Computed values

Formula & Case & Method & Remark & Result \\
\hline
H-Ge(111) surface with each top Ge atom singly terminated & etch step (*Ge)GeH2F + HF(g) → *GeH + GeH2F2(g) (HF breaking the last Ge-Ge back bond), 1.25 nm² cell & HSE06-D3(BJ)//r2SCAN+rVV10 & its k-points omit Γ, so the gap may be too wide & theoretical initial thin-slab band gap including surface states 1.82 eV; HOMO level of the slab before the etch step (E_vac = 0) -5.00 eV; energy of the lowest unoccupied state of the initial slab, referenced to vacuum -3.18 eV; theoretical HOMO–LUMO gap of the thin slab at the transition state, including surface states 1.83 eV; theoretical band gap E_g of the thin slab after reaction (surface states included, any gas-phase product removed) 1.82 eV; vacuum-aligned highest occupied level of the product slab, free of gaseous products -4.87 eV \\
Si0.5Ge0.5(100)-(2×1), with one H on each dimer atom & etch step H2O2(g) → H2O (near the surface, with no covalent bond to it) + O (on the site's neighbour Si and a further Ge), with the surface's Si-Ge parted (the first reaction of H2O2 near the Si-Si back bond of (*Ge)(*GeH)(*Si)SiH), near the site: one Si that starts bonded to Si at 2.36, Si at 2.36, Si at 2.39 and Ge at 2.41 Å, 1.22 nm² cell & HSE06-D3(BJ)//r2SCAN+rVV10 & its k-points omit Γ, so the gap may be too wide; one random arrangement of the alloy & theoretical initial thin-slab band gap including surface states 2.07 eV; HOMO level of the slab before the etch step (E_vac = 0) -5.26 eV; energy of the lowest unoccupied state of the initial slab, referenced to vacuum -3.19 eV; theoretical HOMO–LUMO gap of the thin slab at the transition state, including surface states 1.48 eV; theoretical bandgap of the thin slab with surface states in the adsorbed-product configuration 2.13 eV \\
(101) surface of α-cristobalite SiO2 with 4.9 Q³ silanols per nm² & reaction O-Zr(MeCp)2(OMe)* + H2O → O-Zr(MeCp)2(OH)* + MeOH (co-reactant's ligand exchange; following O-H* + Zr(MeCp)2Me(OMe) → O-Zr(MeCp)2(OMe)* + CH4; the grafted Zr is bonded to one O of the surface), 1.63 nm² cell & r2SCAN+rVV10 & - & theoretical band gap of the thin slab before the reaction step (surface states included) 3.79 eV; theoretical HOMO–LUMO gap of the thin slab at the TS (including surface states) 4.29 eV \\
clean amorphous Al2O3 surface & etch step ClF3(g) → ClF2 (on 1 Al and 1 O) + F (on 1 Al) (ClF3 breaking its Cl-F bond), 1.11 nm² cell & r2SCAN+rVV10 & one patch of a glass that a learned potential made & theoretical initial thin-slab band gap including surface states 4.30 eV \\
fluorinated ZnO(0001) (wurtzite) with a bridging-F coverage of 5.6 nm⁻² & etch step *ZnF2 + *O + HF(g) + HF(g) → *ZnF2-F + *O-H + HF(g), where F is shared with Zn and Zn (HF splitting its H-F bond over ZnF2 and O, with a second HF as the proton's relay), 1.08 nm² cell & r2SCAN+rVV10 & the polar slab has an unscreened field & theoretical initial thin-slab band gap including surface states 1.59 eV \\
dimerized Si(100)-(2×1) with one terminal Si-I bond per dimer atom & etch step (*Si)2(*SiI)SiI + F2(g) → (*Si)2SiIF + *SiIF (F2 breaking the Si-Si dimer bond), 1.18 nm² cell & HSE06-D3(BJ)//r2SCAN+rVV10 & a ligand bridges two atoms, which the equation doesn't show; includes the strain of a crowded layer; its k-points omit Γ, so the gap may be too wide & theoretical band gap E_g of the thin slab after reaction (surface states included, any gas-phase product removed) 1.84 eV; vacuum-aligned highest occupied level of the product slab, free of gaseous products -5.84 eV; lowest unoccupied eigenvalue of the reacted slab, referenced to the vacuum level, with no gas-phase products present -4.00 eV \\
β-Si3N4(10-10) with a mixed termination of 4.5 NH2 nm⁻² and 4.5 NH nm⁻² & etch step (*N)2SiF2 + HF(g) + HF(g) → (*N)SiF3 + *NH + HF(g) (HF breaking the Si-N back bond, with a second HF as the proton's relay; once the site has reacted with 1 HF), 1.32 nm² cell & HSE06-D3(BJ)//r2SCAN+rVV10 & - & theoretical initial thin-slab band gap including surface states 4.73 eV; HOMO level of the slab before the etch step (E_vac = 0) -5.59 eV; energy of the lowest unoccupied state of the initial slab, referenced to vacuum -0.86 eV; theoretical HOMO–LUMO gap of the thin slab at the transition state, including surface states 4.98 eV; theoretical band gap E_g of the thin slab after reaction (surface states included, any gas-phase product removed) 4.73 eV; vacuum-aligned highest occupied level of the product slab, free of gaseous products -5.74 eV \\
clean GaN(10-10) & etch step CCl4(g) → CCl3 (on 2 Ga) + Cl (on 1 Ga), where the CCl3 is held only through its Cl, with no bond from its C to the surface (CCl4 breaking its C-Cl bond), 0.99 nm² cell & HSE06-D3(BJ)//r2SCAN+rVV10 & - & theoretical initial thin-slab band gap including surface states 2.82 eV; HOMO level of the slab before the etch step (E_vac = 0) -6.30 eV; energy of the lowest unoccupied state of the initial slab, referenced to vacuum -3.49 eV \\
AlN(11-20) (clean surface) & neutral Zn atom on Al's site, 1.07 nm² cell & HSE06-D3(BJ)//r2SCAN+rVV10 & its k-points omit Γ, so the gap may be too wide & theoretical gap of the thin slab with its surface states (with Zn in the third atomic layer) 0.94 eV; highest occupied level of the slab (with Zn in the third atomic layer, relative to vacuum) -6.58 eV; lowest unoccupied level of the slab (with Zn in the third atomic layer, relative to vacuum) -5.63 eV \\
hydroxylated m-HfO2(001) slab carrying 7.6 bridging OH groups per square nanometre & reaction O-AlEt2* + H2O → O-AlEt(OH)* + C2H6 (co-reactant's ligand exchange; following O-H* + AlEt3 → O-AlEt2* + C2H6; the grafted Al is bonded to two O of the surface), 1.06 nm² cell & HSE06-D3(BJ)//r2SCAN+rVV10 & - & theoretical band gap of the thin slab before the reaction step (surface states included) 4.21 eV; E_HOMO (slab, vs. vacuum, before reaction) -6.37 eV; E_LUMO of the slab vs. vacuum (before the step) -2.17 eV; theoretical HOMO–LUMO gap of the thin slab at the TS (including surface states) 5.33 eV; theoretical band gap of the thin slab after the reaction step (surface states included, any gas-phase product removed) 5.17 eV; vacuum-aligned highest occupied eigenvalue of the slab in the final state without any gas-phase product -7.06 eV \\
clean amorphous InGaZnO4 surface & etch step F2(g) → F (on 1 O) + F (on 2 Zn) (F2 breaking its F-F bond), 1.16 nm² cell & HSE06-D3(BJ)//r2SCAN+rVV10 & one patch of a glass that a learned potential made & theoretical initial thin-slab band gap including surface states 2.99 eV; HOMO level of the slab before the etch step (E_vac = 0) -8.03 eV; energy of the lowest unoccupied state of the initial slab, referenced to vacuum -5.04 eV \\
InP(110) (clean surface) & reaction Al(CH3)3(g) → Al(CH3)2* + CH3* (dissociative adsorption; Al(CH3)2 goes to the P atom and CH3 to the In atom) at two top atoms that face each other across a trough (bare In and bare P), 1.47 nm² cell & HSE06-D3(BJ)//r2SCAN+rVV10 & its k-points omit Γ, so the gap may be too wide & theoretical band gap of the thin slab before the reaction step (surface states included) 2.37 eV; E_HOMO (slab, vs. vacuum, before reaction) -5.83 eV; E_LUMO of the slab vs. vacuum (before the step) -3.46 eV \\